Calculated properties

Within PBEsol + Boltzmann transport with a constant mean free path, RhGa3 (space group P42/mnm, no. 136) (after r2SCAN structural relaxation) (remark: the same calculation in r2SCAN missed its lab check; a component's sign depends on the scattering that is assumed) is found to have a weak-field ordinary Hall coefficient at 295 K with the magnetic field along the a axis of 8.84 ×10⁻¹⁰ m³/C, a low-field ordinary Hall coefficient R_H at 295 K for B ∥ c of -24.3 ×10⁻¹⁰ m³/C and an orientation-averaged normal Hall coefficient at 295 K (low field, negative for n-type conduction) of -2.22 ×10⁻¹⁰ m³/C.

the gas-phase reaction BiH2(NEtMe) → BiH + HNEtMe was studied in transition-state theory on CCSD(T)//PBE0-D3(BJ) (remark: not checked against measurements; the products need a change of spin), where its base-10 logarithm of the high-pressure limiting rate constant (in s⁻¹) at 200 °C equals -1.4, its base-10 logarithm of the high-pressure limiting rate constant (in s⁻¹) at 300 °C equals 1.2 and its base-10 logarithm of the high-pressure limiting rate constant (in s⁻¹) at 400 °C equals 3.0.

Within PBEsol, tantalum at the Σ13 (510)[001] symmetric tilt boundary of body-centered cubic Mo (areal solute density 1/0.76 nm⁻²) (remark: only its sign in r2SCAN was checked against measurements) is found to have a free-surface minus interface segregation energy per solute atom (Rice-Wang, negative = embrittling), with the most stable site on either fracture surface of 0.45 eV.

The reaction Hf(NEtMe)4 → Hf(NEtMe)3* + NEtMe* (dissociative adsorption) on clean (100) surface of TiN (periodic surface cell, 1.16 nm²) was studied in rev-vdW-DF2//r2SCAN+rVV10 (remark: r2SCAN+rVV10 missed its lab check on barriers; crowded by its periodic images; its electronic state is in doubt), where its forward reaction barrier from the adsorbed state equals 0.98 eV and its energetic span of the reaction path (largest rise from any state to a later one) equals 0.98 eV.

An O atom (bonded to H and C, and to Al of the surface) of intact adsorbed EtOH on clean (111) surface of aluminum (at a coverage of 0.91/nm²) was studied in r2SCAN ΔSCF on r2SCAN+rVV10 geometries (remark: its lab check passed, but had no case like this), where its O 1s binding energy (referenced to the Fermi level, calibrated to one measured line) equals 534.15 eV.

Within HSE06 on r2SCAN geometries, a Ga atom (bonded to 4 O; 3.30 Å from the defect) at interstitial H (charge -1; as H on metal; nearest metals Zn at 1.8 Å, In at 1.8 Å, In at 2.6 Å, In at 3.2 Å and Ga at 3.3 Å) in amorphous-phase InGaZnO4 (remark: such values missed their lab check; a learned potential made the glass; usually not the lowest form at this charge; includes a lasting rearrangement of the glass) is found to have a ⁷¹Ga quadrupole coupling constant (C_Q) of 23.0 MHz.

Within ωB97M-V//ωB97X-D3(BJ), the gas-phase dissociative ionization e⁻ + W(OMe) → W + OCH3⁺ (rearranged) + 2 e⁻ (remark: not checked against measurements; includes a large, rough spin-orbit shift; a ground state's spin is unsure) is found to have a 0 K thermochemical limit for the reaction of 11.30 eV.

Within RPBE//PBE0-D3(BJ), the gas-phase reaction Si(CH3)3(OCH(CH2N(CH3)2)(CH3)) → CH3N(CH3)CH2C(CH3)O + SiH(CH3)3 (remark: the same calculation in ωB97M-V missed its lab check on main-group barriers) is found to have a ΔH‡ at 298 K for one step of 268.6 kJ mol⁻¹.